We ran r2SCAN on ScTaO4 (scandium orthotantalate) [C2/c] and found that its static dielectric constant is 26.4.
When KRhSe2 [R-3m] is calculated with MACE-MPA-0 (machine-learned potential) (remark: without LO-TO splitting), the highest zone-center phonon is 207 cm⁻¹.
When Ca2IrNi [R3m] (lattice fixed to that of Sr2IrNi) is calculated with HSE06+D3(BJ), the density of states within about 0.2 eV of the Fermi level is 0.570 states/eV per atom and the mean Fermi velocity is 4.418 10⁵ m/s.
When CuAu2AgIn [P3m1] is calculated with HSE06 (remark: without LO-TO splitting), the highest zone-center phonon is 180 cm⁻¹.
We ran PET-MAD-S 1.6 (machine-learned potential) on Sn2Si3C4Ge [P3m1] and found that its volume is 14.5 Å³ per atom.
We ran LDA on Ti6PdAs2 [P-62m] and found that its density of states within about 0.2 eV of the Fermi level is 0.798 states/eV per atom.
We ran r2SCAN on Ni2As [P4/nmm] (on the lattice of Cu2As) and found that its mean distance to the nearest neighbour is 2.396 Å and its mean distance from the Ni site to its first shell of neighbours is 2.638 Å.
We ran PET-OMat-S (machine-learned potential) on Sn3PbS8 [R-3] and found that its bulk modulus is 39 GPa.
When Pt2AuAg3 [P4/mmm] (at 3 gigapascals) is calculated with r2SCAN, the density of states within about 0.2 eV of the Fermi level is 0.378 states/eV per atom.
We ran GAM on Nb2RuCu [Cmmm] and found that its volume is 15.7 Å³ per atom.
We ran HSE06 on MgSm2Y [P4mm] and found that its volume is 37.9 Å³ per atom.
When Mo2CuB2 [Immm] is calculated with HSE06, the density of states within about 0.2 eV of the Fermi level is 0.272 states/eV per atom.